DFT results

RPBE ΔSCF on r2SCAN+rVV10 geometries run on bare TiN (100) substrate, N atom (bonded to H and 2 C, and to Ti of the surface) of intact adsorbed HNMe2, 0.86 nm⁻² coverage (remark: not checked against measurements; the hole is probably overscreened in this small cell) finished: core-level N 1s binding-energy shift (relative to N bonded to H and 2 C in gaseous HNMe2, after adding the adsorbate-free surface's work function) = -1.18 eV
r2SCAN+rVV10 run on HfO2:Dy (Pca2₁, 12.5% cation-site substitution, 3.12% of O sites vacant for charge balance), fully relaxed, one Hf28Dy4O62 SQS, uniform switching through the tetragonal P4_2/nmc structure finished: average anion displacement relative to the cations = 0.412 angstrom, effective charge of an anion over its travel = -1.99 e
PBE0-D3(BJ) run on gaseous FeCpH(CO)2 finished: total dipole moment = 2.95 D, HOMO energy level = -6.85 eV, theoretical HOMO/LUMO gap, ΔE_H-L = 6.28 eV, zero-point vibrational energy = 292.3 kJ mol⁻¹, standard entropy S° at 298 K = 390 J/(mol K), wavenumber of the strongest IR-active mode in the harmonic approximation = 2084 cm^-1
r2SCAN-D4/SMD//B3LYP-D4 run on aqueous cleavage of the P-O bond of PO(OH)2-OPO(OH)2 (a cluster model of phosphosilicate glass) by F⁻, 3 additional explicit water molecules, 1 M etchant, associative mechanism (remark: this method missed its lab check) finished: Gibbs free energy of the reactant complex relative to the separated reactants at 25 °C = -66.4 kJ mol⁻¹, Gibbs free energy of the first transition state (P-F bond formation and H transfer) relative to the separated reactants at 25 °C = 20.8 kJ mol⁻¹, G(adduct intermediate) − G(separated reactants) at 25 °C = -6.8 kJ mol⁻¹, ΔG(separated reactants → TS2) for P–O bond cleavage with 2 transfers of H at 25 °C = -2.7 kJ mol⁻¹, relative Gibbs energy of the post-reaction complex (25 °C, separated reactants as zero) = -93.8 kJ mol⁻¹
ωB97M-V//ωB97X-D3(BJ) run on gas-phase dissociation AsH2(OSiMe3) → AsH2 + OSiMe3 (remark: not checked against measurements) finished: bond cleavage energy at 0 K = 3.40 eV
ωB97X-D3(BJ) run on gaseous RuF4⁻, quartet, anion of: ruthenium tetrafluoride finished: central atom–ligand distance d(Ru–F) = 1.894 angstrom, smallest fluorine–ruthenium–fluorine angle = 90 °, θ_max(F–Ru–F) = 180 °
r2SCAN meta-GGA run on Si substituting for Ti at the metastable form of the coincidence interface of C54 TiSi2(001) with N-terminated wurtzite AlN(000-1), one antisite atom per 0.79 nm², matched at 4:9 surface cells, rotated by 0.1°, AlN strained by 2.5% and 1.9%, with a the shortest axis and c the longest (remark: this method missed its lab check; an idealized interface, with no sites tried inside the AlN; the clean interface may be only metastable; the conductor would break within itself first; includes a transfer of charge that parted faces wouldn't have) finished: Rice–Wang cohesion change ΔW_sep per antisite atom on the AlN fracture surface (negative means embrittling, positive means strengthening) = -3.34 eV, ΔW_sep/A, antisite atom on the AlN fracture surface = -0.68 J m⁻²
LDA on r2SCAN+rVV10 geometries run on Sc_Al–O_N pair at the 180° (10-10) domain wall in wurtzite AlN, inversion domain boundary of zigzag IDB* type, charge state +1, defect occupying (0.333, 0.667, 0) and (0.333, 0.667, 0.5) in paraelectric-cell coordinates, wall area per defect 93 Å², wall advancing as a flat plane (remark: not checked against measurements; uncorrected for its images' field, which can attract the wall) finished: domain-wall step barrier through the defect, easier direction = 2.839 eV, activation energy for the domain wall to step through the defect (harder direction) = 3.328 eV, largest overall uphill energy for the domain wall to get past the defect, easier of the two directions = 3.228 eV, highest overall energy barrier for domain-wall motion past the defect in the harder direction = 3.408 eV
rev-vdW-DF2 run on substitutional Cu on one Si site 0.5 Å below the Si-terminated (112) surface of tetragonal MoSi2 (remark: this method missed its lab check on pure metals) finished: energy to replace one silicon atom with copper using the elemental solids as reservoirs = 0.41 eV, segregation energy E_seg with respect to the same type of site at a depth of 4.4 Å (negative if this site is favoured) = -1.29 eV
r2SCAN-D4//ωB97X-D3(BJ) run on removal of one chlorine atom from an isolated MoCl2I molecule to leave MoClI (remark: not checked against measurements) finished: bond cleavage energy at 0 K = 4.01 eV
r2SCAN on r2SCAN+rVV10 geometries run on bare Cu(111), F atom (bonded to 3 Cu of the surface) of reacted FNO (split into F (on Cu) and NO (on Cu)), coverage 1.14 per nm² (remark: other products may be lower) finished: Bader atomic charge q(F) in the electronic ground state = -0.71 e, final-state Bader charge of F, including the core-hole charge = -0.07 e, core-hole-induced increase in the adsorbate's Bader electron count (overestimates CT) = 0.38
r2SCAN+rVV10//rev-vdW-DF2 run on transfer of one N(CH3)2 group from adsorbed Mo(N(CH3)2)3 to the Si-terminated Mo3Si(110) surface to leave adsorbed Mo(N(CH3)2)2 (remark: the same calculation in rev-vdW-DF2 missed its lab check) finished: activation energy from the adsorbed reactant = 0.33 eV
PBE0-D3(BJ)//ωB97X-D3(BJ) run on electron-induced heterolytic cleavage RuO2I2 → RuO2I⁻ + I⁺ in the gas phase (remark: not checked against measurements; includes a large, rough spin-orbit shift) finished: reaction threshold energy from thermochemistry at 0 K = 8.65 eV
r2SCAN+rVV10 run on Mg-Sn co-doped wurtzite GaN with 4.17% Mg and 4.17% Sn on the cation sites, zero pressure, one Ga44Mg2Sn2N48 SQS finished: mean Bader charge on Ga atoms = 1.66 e, mean Bader charge on Mg atoms = 1.69 e, mean Bader charge on Sn atoms = 2.04 e, mean Bader charge on N atoms = -1.68 e
B2GP-PLYP-D3(BJ)//ωB97X-D3(BJ) run on dissociative attachment of a free electron to SeCl2 (gas phase, products SeCl⁻ and Cl) (remark: not checked against measurements) finished: reaction threshold energy from thermochemistry at 0 K = 0.02 eV
one-shot HSE06 on r2SCAN+rVV10 orbitals and geometries run on isolated MgO(100) slab of 8 cation planes built from the B1 (Fm-3m) phase, under +2% biaxial strain, clean surfaces (remark: not checked against measurements; the k-mesh can miss a band edge) finished: electron affinity from the bulk CBM, averaged over both surfaces = -0.04 eV